{"compound": "ordered In0.5Al0.5N", "space_group": "No. 156", "method": "DFT (PBE)", "remark": "doubtful", "relative permittivity ε_r (electronic contribution, averaged over directions)": 6.691, "static refractive index n(0) averaged over directions": 2.587}
{"compound": "Zn2STe", "space_group": "R3m", "method": "Stillinger-Weber (force field)", "V/N [Å³/atom]": 24.3}
{"compound": "ordered AlP0.25Sb0.25As0.5", "space_group": "No. 82", "system": "neutral v_As defect (site 2 of 2), 32-atom cell", "method": "PBEsol+D3(BJ)", "calculated largest energy gap near the Fermi level [eV]": 0.509, "calculated gap between the highest occupied and lowest unoccupied levels [eV]": 0.000}
{"compound": "ordered Ga0.4Al0.6Sb", "space_group": "No. 8", "system": "Si_Ga defect (site 1 of 2), 1 in 6", "method": "DFT (LDA)", "calculated gap between the highest occupied and lowest unoccupied levels [eV]": 0.000}